First-principles data

## Zr2Ag in I4/mmm, +1% uniaxial strain along [100]
GGA-PBE results
length of lattice vector c: 12.01 Å
density ρ: 7.455 g cm⁻³
mean nearest-neighbour distance: 3.039 Å
d_min(Ag–first shell): 3.039 Å
longest Ag–neighbour distance in the first coordination sphere: 3.296 Å
average lateral strain: -0.348 %
observed: unstrained Zr2Ag (MoSi2 type, I4/mmm): a = 3.246, c = 12.004 Å

## rubidium graphite in P6/mmm, +1.5% biaxial strain in the (0001) plane
GGA-PBE results
remark: doubtful
length of lattice vector c: 5.726 Å

## AgGaAsCl in I2_12_12_1
GGA-PBE results
remark: doubtful
length of lattice vector c: 10.72 Å

## MgZn4O5 in R3m, +1% biaxial strain in the (10-10) plane
GGA-PBEsol results
length of lattice vector c: 39.79 Å
density ρ: 5.082 g cm⁻³
mean nearest-neighbour distance: 1.978 Å
d_min(Zn–first shell): 1.979 Å
longest Zn–neighbour distance in the first coordination sphere: 1.988 Å
perpendicular strain ε⊥ along the (10-10) normal: -1.103 %

## strontium aluminum tantalate in P4/mmm, -1% uniaxial strain along [100]
GGA-PBEsol results
length of lattice vector c: 7.814 Å
density ρ: 6.677 g cm⁻³
mean nearest-neighbour distance: 2.072 Å
d_min(Sr–first shell): 2.570 Å
longest Sr–neighbour distance in the first coordination sphere: 2.966 Å
average lateral strain: 0.232 %

## Cd6SSe2Te3 in P3m1
r²SCAN results
remark: doubtful
length of lattice vector c: 21.86 Å

## La4HfZr2O12 in R-3, +2% uniaxial strain along [11-20]
GGA-PBEsol results
length of lattice vector c: 26.19 Å
density ρ: 7.163 g cm⁻³
mean nearest-neighbour distance: 2.135 Å
d_min(O–first shell): 2.044 Å
longest O–neighbour distance in the first coordination sphere: 2.457 Å
average lateral strain: -0.643 %

## WMoO6 in P4mm, -2% biaxial strain in the (001) plane
GGA-PBEsol results
remark: doubtful
length of lattice vector c: 4.088 Å
d_min(Mo–first shell): 1.693 Å
perpendicular strain ε⊥ along the (001) normal: 2.538 %